DFT results

Pca2₁ HfO2 with 6.25% Mg on cation sites, compensated by vacancies on 3.12% of O sites, (111) film at -2% biaxial strain, one quasi-random Hf30Mg2O62 cell, uniform polarization reversal through the tetragonal structure by DFT-LDA (remark: not checked against measurements; the tetragonal structure is distorted) => switching barrier Eb 34.3 meV per formula unit, end-point energy difference of the switching path (final minus initial) at fixed dopant arrangement 11.6 meV per formula unit, spontaneous polarization Ps (half the switched charge along c) 47.6 μC/cm²
(Mg, Ti)-codoped w-AlN with Mg on 8.33% and Ti on 8.33% of cation sites, (0001) film at +2% biaxial strain, one quasi-random Al40Mg4Ti4N48 cell, lowest unconstrained path found for polarization reversal in 48 formula units by r²SCAN (remark: not checked against measurements) => switching barrier Eb 69.5 meV per formula unit
Hf0.5Zr0.5O2 (polar orthorhombic, No. 29) doped with Y on 3.12% of cation sites and H on 1.56% of anion sites, stress-free, one quasi-random Zr16Hf15YO63H cell, lowest unconstrained path found for polarization reversal in 32 formula units by r²SCAN (remark: not checked against measurements; its saddle is one of uniform reversal) => switching barrier Eb 55.0 meV per formula unit
wurtzite Al0.67Sc0.33N with Hf on 2.08% of the cation sites and C on 2.08% of the anion sites, stress-free, one quasi-random Al31Sc16HfCN47 cell, uniform polarization reversal through the layered hexagonal structure by r²SCAN+rVV10 (remark: not checked against measurements) => switching barrier Eb 79.4 meV per formula unit, end-point energy difference of the switching path (final minus initial) at fixed dopant arrangement 8.3 meV per formula unit, spontaneous polarization Ps (half the switched charge along c) 104.9 μC/cm²
(Li, Ti)-codoped w-AlN with Li on 2.08% and Ti on 4.17% of cation sites, stress-free, one quasi-random Al45Ti2LiN48 cell, uniform polarization reversal through the layered hexagonal structure by GGA-PBEsol (remark: not checked against measurements) => switching barrier Eb 146.8 meV per formula unit, end-point energy difference of the switching path (final minus initial) at fixed dopant arrangement -1.0 meV per formula unit, spontaneous polarization Ps (half the switched charge along c) 131.6 μC/cm²
polar orthorhombic (Pca21) Hf0.5Zr0.5O2 with Ga on 12.5% of the cation sites and compensating vacancies on 3.12% of the O sites, (001) film at -2% biaxial strain, one quasi-random Hf14Zr14Ga4O62 cell, lowest unconstrained path found for polarization reversal in 32 formula units by r²SCAN+rVV10 (remark: not checked against measurements; may be too low) => switching barrier Eb 29.4 meV per formula unit
Pca2₁ Hf0.5Zr0.5O2 with 3.12% Sr on cation sites, compensated by vacancies on 1.56% of O sites, (001) film at +2% biaxial strain, one quasi-random Zr16Hf15SrO63 cell, uniform polarization reversal with oxygen crossing the cation planes, through Pbcm by HSE06 on r²SCAN+rVV10 geometries (remark: not checked against measurements) => switching barrier Eb 186.4 meV per formula unit
La- and Nb-codoped o-HfO2 (Pca2₁), La at 6.25% and Nb at 6.25% of the cation sublattice, (001) film at 0% biaxial strain, one quasi-random Hf28La2Nb2O64 cell, uniform polarization reversal through the tetragonal structure by HSE06 on r²SCAN+rVV10 geometries (remark: not checked against measurements) => switching barrier Eb 50.4 meV per formula unit
Pca2₁ Hf0.5Zr0.5O2 with 6.25% Ho on cation sites, compensated by vacancies on 1.56% of O sites, stress-free, one quasi-random Hf15Zr15Ho2O63 cell, lowest unconstrained path found for polarization reversal in 32 formula units by r²SCAN+rVV10 (remark: not checked against measurements) => switching barrier Eb 41.0 meV per formula unit
(Zn, Sn)-codoped w-GaN with Zn on 12.5% and Sn on 12.5% of cation sites, stress-free, one quasi-random Ga36Zn6Sn6N48 cell, lowest unconstrained path found for polarization reversal in 48 formula units by GGA-PBEsol (remark: not checked against measurements) => switching barrier Eb 100.7 meV per formula unit
(Li, B)-codoped w-ZnO with Li on 4.17% and B on 4.17% of cation sites, stress-free, one quasi-random Zn44Li2B2O48 cell, uniform polarization reversal through the layered hexagonal structure by DFT-LDA (remark: not checked against measurements) => switching barrier Eb 139.3 meV per formula unit, end-point energy difference of the switching path (final minus initial) at fixed dopant arrangement -2.3 meV per formula unit, spontaneous polarization Ps (half the switched charge along c) 90.7 μC/cm²
(Mg, Sn)-codoped w-GaN with Mg on 16.7% and Sn on 16.7% of cation sites, stress-free, one quasi-random Ga32Mg8Sn8N48 cell, lowest unconstrained path found for polarization reversal in 48 formula units by DFT-LDA (remark: not checked against measurements) => switching barrier Eb 101.8 meV per formula unit
wurtzite Al0.75Sc0.25N with Hf on 6.25% of the cation sites and compensating vacancies on 2.08% of the cation sites, (0001) film at -2% biaxial strain, one quasi-random Al32Sc12Hf3N48 cell, lowest unconstrained path found for polarization reversal in 48 formula units by r²SCAN (remark: not checked against measurements) => switching barrier Eb 68.3 meV per formula unit
wurtzite-structure ZnO with 4.17% of its cation sites occupied by Mn, stress-free, one quasi-random Zn46Mn2O48 cell, uniform polarization reversal through the layered hexagonal structure by r²SCAN (remark: not checked against measurements; a structure has almost no gap, so the k-mesh may be too coarse) => switching barrier Eb 114.8 meV per formula unit, end-point energy difference of the switching path (final minus initial) at fixed dopant arrangement 0.0 meV per formula unit
Pca2₁ HfO2 with 6.25% Y on cation sites, compensated by vacancies on 1.56% of O sites, (001) film at +1% biaxial strain, one quasi-random Hf30Y2O63 cell, lowest unconstrained path found for polarization reversal in 32 formula units by GGA-PBEsol (remark: not checked against measurements; the path passes a structure below both polar states) => switching barrier Eb 20.7 meV per formula unit
Pca2₁ ZrO2 with 6.25% La on cation sites, compensated by vacancies on 1.56% of O sites, (001) film at -1% biaxial strain, one quasi-random Zr30La2O63 cell, uniform polarization reversal with the polar and spacer layers swapping roles by r²SCAN (remark: not checked against measurements) => switching barrier Eb 33.0 meV per formula unit, end-point energy difference of the switching path (final minus initial) at fixed dopant arrangement 27.6 meV per formula unit, spontaneous polarization Ps (half the switched charge along c) 39.1 μC/cm²
Pca2₁ HfO2 with 6.25% In on cation sites, compensated by vacancies on 1.56% of O sites, (111) film at +2% biaxial strain, one quasi-random Hf30In2O63 cell, lowest unconstrained path found for polarization reversal in 32 formula units by GGA-PBEsol (remark: not checked against measurements) => switching barrier Eb 27.6 meV per formula unit
Pca2₁ Hf0.5Zr0.5O2 with 12.5% Tm on cation sites, compensated by vacancies on 3.12% of O sites, stress-free, one quasi-random Hf14Zr14Tm4O62 cell, lowest unconstrained path found for polarization reversal in 32 formula units by GGA-PBEsol (remark: not checked against measurements) => switching barrier Eb 38.0 meV per formula unit
Pca2₁ Hf0.25Zr0.75O2 with 3.12% Sr on cation sites, compensated by vacancies on 1.56% of O sites, stress-free, one quasi-random Zr24Hf7SrO63 cell, uniform polarization reversal with the polar and spacer layers swapping roles by GGA-PBEsol (remark: not checked against measurements) => switching barrier Eb 48.8 meV per formula unit, end-point energy difference of the switching path (final minus initial) at fixed dopant arrangement 19.5 meV per formula unit, spontaneous polarization Ps (half the switched charge along c) 49.5 μC/cm²
polar orthorhombic (Pca21) HfO2 with Y on 6.25% of the cation sites and Ta on 6.25% of the cation sites, (001) film at 0% biaxial strain, one quasi-random Hf28Y2Ta2O64 cell, uniform polarization reversal with oxygen crossing the cation planes, through Pbcm by DFT-LDA (remark: not checked against measurements) => switching barrier Eb 161.2 meV per formula unit, end-point energy difference of the switching path (final minus initial) at fixed dopant arrangement 0.0 meV per formula unit, spontaneous polarization Ps (half the switched charge along c) 67.5 μC/cm²
polar orthorhombic (Pca21) HfO2 with Al on 6.25% of the cation sites and Ta on 6.25% of the cation sites, (001) film at -2% biaxial strain, one quasi-random Hf28Al2Ta2O64 cell, uniform polarization reversal with the polar and spacer layers swapping roles by DFT-LDA (remark: not checked against measurements) => switching barrier Eb 80.1 meV per formula unit, end-point energy difference of the switching path (final minus initial) at fixed dopant arrangement 8.7 meV per formula unit, spontaneous polarization Ps (half the switched charge along c) 59.3 μC/cm²
cation-deficient wurtzite Al0.75Sc0.25N with 2.08% of cation sites vacant to compensate Zr on 6.25% of cation sites, (0001) film at +1% biaxial strain, one quasi-random Al32Sc12Zr3N48 cell, uniform polarization reversal through the layered hexagonal structure by HSE06 on r²SCAN+rVV10 geometries (remark: not checked against measurements) => switching barrier Eb 147.8 meV per formula unit
ZrO2, polar orthorhombic Pca21 structure, O sublattice 1.56% vacant with no charge compensation, (111) film at -2% biaxial strain, Zr32O63 cell, uniform polarization reversal with oxygen crossing the cation planes, through Pbcm by HSE06 on r²SCAN+rVV10 geometries (remark: not checked against measurements) => switching barrier Eb 137.9 meV per formula unit
Pca2₁ ZrO2 with 6.25% Ca on cation sites, compensated by vacancies on 3.12% of O sites, (001) film at 0% biaxial strain, one quasi-random Zr30Ca2O62 cell, lowest unconstrained path found for polarization reversal in 32 formula units by GGA-PBEsol (remark: not checked against measurements; the polar phase is strongly distorted) => switching barrier Eb 56.1 meV per formula unit